{"compound": "Ni(C2H5)Cl surface species on a NiAl(100) slab with aluminum termination", "method": "rev-vdW-DF2", "nearest surface Al distance from adsorbate Ni [Å]": 2.37, "shortest bond between an Ni atom of the adsorbate and an Ni atom of the surface [Å]": 2.72, "nearest surface Al distance from adsorbate C [Å]": 2.10, "nearest surface Al distance from adsorbate Cl [Å]": 2.29, "nickel–carbon bond length in the adsorbate [Å]": 2.22, "length of the longest C-H bond within the adsorbed species [Å]": 1.13}